First-principles data

AgIn5S4Se4 (#111), neutral indium vacancy defect (next to 4 S), 28-atom host supercell | r2SCAN | avg. 1NN radial relaxation around the defect (+ outward, − inward): 0.063 Å | maximum host-atom displacement: 0.132 Å
Pt2Cu (P3m1), neutral Cu vacancy (next to 5 Cu and 7 Pt), 36-atom cell | r2SCAN | avg. 1NN radial relaxation around the defect (+ outward, − inward): -0.018 Å | maximum host-atom displacement: 0.032 Å
ScMnFeB2 (#119), neutral manganese-on-scandium antisite, 25-atom host supercell | PBEsol | avg. 1NN radial relaxation around the defect (+ outward, − inward): -0.021 Å | maximum host-atom displacement: 0.030 Å
HfSiC2 (#156), neutral carbon vacancy defect (site 3 of 8), 48-atom host supercell | r2SCAN | avg. 1NN radial relaxation around the defect (+ outward, − inward): 0.196 Å | maximum host-atom displacement: 0.281 Å
Hg5ZnS6 (#156), neutral sulfur vacancy defect (site 2 of 6), 36-atom host supercell | r2SCAN | avg. 1NN radial relaxation around the defect (+ outward, − inward): -0.192 Å | maximum host-atom displacement: 0.937 Å
MgZn5S3Se3 (Cm), neutral S vacancy (next to 4 Zn), 36-atom cell | HSE06 | avg. 1NN radial relaxation around the defect (+ outward, − inward): -0.067 Å | maximum host-atom displacement: 0.661 Å
InSnSe3 (#2), neutral selenium vacancy defect (next to 2 In and 1 Sn), 30-atom host supercell | r2SCAN | avg. 1NN radial relaxation around the defect (+ outward, − inward): 0.373 Å | maximum host-atom displacement: 0.874 Å
WCo2Ga (P4/mmm), neutral Co-on-W antisite, 32-atom cell | r2SCAN | avg. 1NN radial relaxation around the defect (+ outward, − inward): -0.048 Å | maximum host-atom displacement: 0.062 Å
Ga2Te2BrI (#8), neutral iodine-on-bromine antisite, 36-atom host supercell | r2SCAN+D3(BJ) | avg. 1NN radial relaxation around the defect (+ outward, − inward): 0.046 Å | maximum host-atom displacement: 0.047 Å
Bi4Sb2Se3Te6 (#156), neutral bismuth vacancy defect (site 1 of 4), 45-atom host supercell | r2SCAN+D3(BJ) | avg. 1NN radial relaxation around the defect (+ outward, − inward): -0.069 Å | maximum host-atom displacement: 0.262 Å
Y3Ru2Al9 (Immm), neutral Al vacancy (8-fold site), 28-atom cell | r2SCAN | avg. 1NN radial relaxation around the defect (+ outward, − inward): -0.131 Å | maximum host-atom displacement: 0.372 Å
Cs2NaLi3As2 (Pm), neutral Li vacancy (next to 3 As, 1 Li and 2 Na), 32-atom cell | r2SCAN | avg. 1NN radial relaxation around the defect (+ outward, − inward): -0.051 Å | maximum host-atom displacement: 0.556 Å
Mn3Al4 (#139), neutral aluminum vacancy defect (next to 8 Al and 6 Mn), 35-atom host supercell | PBEsol | avg. 1NN radial relaxation around the defect (+ outward, − inward): -0.045 Å | maximum host-atom displacement: 0.157 Å
Rb2SrCaAs2 (#115), neutral rubidium-on-strontium antisite, 24-atom host supercell | r2SCAN | avg. 1NN radial relaxation around the defect (+ outward, − inward): 0.172 Å | maximum host-atom displacement: 0.173 Å
MgVRu2 (#123), neutral ruthenium vacancy defect, 32-atom host supercell | r2SCAN | avg. 1NN radial relaxation around the defect (+ outward, − inward): -0.019 Å | maximum host-atom displacement: 0.091 Å
CoPdNi2 (#8), neutral nickel-on-cobalt antisite, 36-atom host supercell | r2SCAN | avg. 1NN radial relaxation around the defect (+ outward, − inward): -0.002 Å | maximum host-atom displacement: 0.015 Å
HfWSi (Pnma), neutral Si vacancy, 24-atom cell | r2SCAN | avg. 1NN radial relaxation around the defect (+ outward, − inward): -0.042 Å | maximum host-atom displacement: 0.083 Å
K2SrCr2O8 (#166), neutral oxygen vacancy defect (2-fold site), 52-atom host supercell | r2SCAN (remark: doubtful: the cell's symmetry or starting geometry may have kept it from a lower structure) | avg. 1NN radial relaxation around the defect (+ outward, − inward): 0.003 Å | maximum host-atom displacement: 0.396 Å
MnCu14Zn (#38), neutral copper vacancy defect (site 2 of 7), 48-atom host supercell | r2SCAN | avg. 1NN radial relaxation around the defect (+ outward, − inward): -0.023 Å | maximum host-atom displacement: 0.037 Å
Y3Sc4N7 (R-3m), neutral Sc vacancy (site 2 of 2), 42-atom cell | r2SCAN | avg. 1NN radial relaxation around the defect (+ outward, − inward): 0.175 Å | maximum host-atom displacement: 0.179 Å
Sr2HfAlO6 (#225), neutral aluminum vacancy defect, 40-atom host supercell | r2SCAN | avg. 1NN radial relaxation around the defect (+ outward, − inward): 0.075 Å | maximum host-atom displacement: 0.100 Å
BaPt4Al6 (#187), neutral aluminum-on-platinum antisite (9-fold site), 33-atom host supercell | r2SCAN | avg. 1NN radial relaxation around the defect (+ outward, − inward): 0.080 Å | maximum host-atom displacement: 0.093 Å
Ca4RhPd3 (#123), neutral calcium vacancy defect, 32-atom host supercell | r2SCAN | avg. 1NN radial relaxation around the defect (+ outward, − inward): 0.046 Å | maximum host-atom displacement: 0.311 Å
ordered Sc0.75Al0.25N (#10), neutral scandium-on-aluminum antisite, 32-atom host supercell | r2SCAN | avg. 1NN radial relaxation around the defect (+ outward, − inward): 0.067 Å | maximum host-atom displacement: 0.089 Å